formula	space group	measured	theory	formation enthalpy [eV per atom]
Li2ScOsO6	P21/c	-	r2SCAN	-2.10
TcOI$_{2}$	Immm, #71	-	r2SCAN+rVV10	-0.69
Bi$_{9}$I$_{2}$	P2$_{1}$/m, #11	-	r2SCAN+rVV10	-0.11
Y3FeAl3Ge2	P-62m	-	r2SCAN	-0.71
C$_{15}$H$_{12}$N$_{4}$OS	P$\bar{1}$, #2	-	r2SCAN+rVV10	-0.04
Sr2MgZn3Ga4	P-4m2	-	r2SCAN	-0.39
Fe$_{4}$ZnAl$_{5}$	Pmmm, #47	-	r2SCAN	-0.16
HgHI	C2	-	r2SCAN+rVV10	-0.16
V$_{13}$Mo$_{3}$	Amm2, #38	-	r2SCAN	-0.05
VFe$_{6}$Sn	P4/mmm, #123	-	r2SCAN	0.01
C$_{24}$H$_{20}$Br$_{2}$O$_{6}$	P$\bar{1}$, #2	-	r2SCAN+rVV10	-0.20
NiAuSn$_{6}$	R$\bar{3}$, #148	-	r2SCAN	0.02
Y$_{3}$Rh$_{2}$AuIn$_{3}$	P$\bar{6}$2m, #189	-	r2SCAN	-0.82
Zr$_{2}$Ru$_{5}$Si$_{2}$Sb	P4/mbm, #127	-	r2SCAN	-0.70
Ti4Ni3Pt2	C2/m	-	r2SCAN	-0.61
RbMnBr3	P63cm	-	r2SCAN+U+rVV10	-1.58
Cu$_{2}$S$_{2}$O$_{7}$	C2/c, #15	-	r2SCAN	-1.02
Ca$_{6}$RhAu$_{5}$	Immm, #71	-	r2SCAN	-0.73
Au$_{2}$Ga$_{13}$	P$\bar{1}$, #2	-	r2SCAN	0.01
Gd$_{3}$Au$_{3}$Bi$_{4}$	I$\bar{4}$3d, #220	-	r2SCAN+rVV10	-0.77
CaAu$_{3}$Al$_{2}$	Pnma, #62	-	r2SCAN	-0.66
dihafnium silicide (Hf$_{2}$Si)	Pnma, #62	Hf2Si (I4/mcm): formation enthalpy = -188.3 kJ/mol	r2SCAN	-0.52
MnPt5Ge	P4/mmm	-	r2SCAN	-0.48
P$_{2}$Cl$_{13}$	P$\bar{1}$, #2	-	r2SCAN+rVV10	-0.62